Simulation summary

PET-OMat-S (machine-learned potential) predicts that Na2AcYTe3S (Pm) has a vt (polycrystal) of 1.663 km s⁻¹ and a ΘD (elastic) of 170.7 K. DFT-PBEsol predicts that Mg4ZrSnO8 (P2/m) has a vt (polycrystal) of 4.191 km s⁻¹ and a ΘD (elastic) of 618.2 K. DFT-PBEsol gives ZnGaAlSO3 (P1) a vt (polycrystal) of 3.059 km s⁻¹ and a ΘD (elastic) of 421.7 K. DFT-PBEsol predicts that CaMg3P2N6 (P1) has a vt (polycrystal) of 5.013 km s⁻¹ and a ΘD (elastic) of 736.1 K.